DFT results

We ran r2SCAN meta-GGA on As₃Fe₃GeMn (#6) and found that its volume is 14.4 Å³ per atom.
We ran r2SCAN meta-GGA on the (211) CoGeLuO₅ surface (#55) (spin-restricted) and found that its surface energy is 1.68 J/m².
When Ca3AgAlAs2Se2 (Cc) is calculated with HSE06 hybrid DFT, the calculated band gap is 2.29 eV.
When NbO₆Rb₃Sr₂ (#12) is calculated with DD-RSH-CAM with spin-orbit coupling, the calculated excess of the least direct gap over the band gap by DD-RSH-CAM is 0.05 eV.
We ran r2SCAN meta-GGA on Ca₂Ga₃Pt (#8) and found that its volume is 20.6 Å³ per atom.
We ran r2SCAN meta-GGA on the (110) CeHf₂O₆ surface (#60) and found that its surface energy is 1.27 J/m².
When the (100) GaNb₇O₁₂ surface (#2) is calculated with the study of adsorption in HSE06 (starting from r2SCAN's structures), the adsorption energy of CO by HSE06 is -0.53 eV, the adsorption energy of H2O by HSE06 is -0.89 eV and the adsorption energy of CO less that of H2O by HSE06 is 0.37 eV.
We ran r2SCAN meta-GGA on F₆InTa (#166) and found that its shear modulus is 6 GPa and its Young's modulus is 17 GPa.
When the (101̄0) Hf₅NiSb₃ surface (#193) (spin-restricted) is calculated with r2SCAN meta-GGA, the surface energy is 1.13 J/m².
We ran r2SCAN+U on As₂O₈SrV₂ (#100) and found that its largest atomic moment is 0.71 μB, its magnetisation is 0.00 T and its lead of parallel spins over the best other order is -5 meV per magnetic atom.
When C₈Sc₃Zr₆ (#162) is calculated with r2SCAN meta-GGA, the volume is 14.0 Å³ per atom.
When CsCu₂NbS₂Se₂ (#81) is calculated with r2SCAN+rVV10, the volume is 30.4 Å³ per atom.